SrCuBi intermetallic (space group #194), Co dopant on a Cu site (Co<sub>Cu</sub>), 1/8 substitution by DFT-HSE06 => calculated gap between filled and empty levels 0.106 eV, net spin moment of the cell 1.999 μB, largest spin moment on one atom 1.995 μB
In<sub>5</sub>AlP<sub>3</sub>Sb<sub>3</sub> (space group #8), Sn dopant on a Sb site (Sn<sub>Sb</sub>) (next to 4 In), 1/9 substitution by DFT-PBEsol => calculated gap between filled and empty levels 0.000 eV
ordered Ga<sub>0.25</sub>Al<sub>0.75</sub>As (space group #8), Ge dopant on a Ga site (Ge<sub>Ga</sub>) (site 1 of 2), 1/4 substitution by r²SCAN0 => calculated gap between filled and empty levels 0.000 eV
Sc3CrS6 (space group R-3), Br substituting for S, 16.7% Br by PBEsol+U => calculated gap between filled and empty levels 0.940 eV
Sn<sub>3</sub>SeTe<sub>2</sub> (space group #164), As dopant on a Se site (As<sub>Se</sub>), 1/4 substitution by DFT-r2SCAN => calculated gap between filled and empty levels 0.000 eV
RbAuHgS2 (space group P-1), N substituting for S, 1 in 12 by DFT-HSE06 => calculated gap between filled and empty levels 1.250 eV, net spin moment of the cell 1 μB, largest spin moment on one atom 0.477 μB
Pb3Sn3Se2Te4 (space group Cm), neutral Pb-on-Te antisite (site 2 of 4), 36-atom cell by DFT-r2SCAN => calculated gap between filled and empty levels 0.000 eV
ordered In<sub>0.5</sub>Al<sub>0.5</sub>Sb (space group #160), Ge dopant on an Al site (Ge<sub>Al</sub>) (site 2 of 2), 1/8 substitution by DD-r²SCANH => calculated gap between filled and empty levels 0.000 eV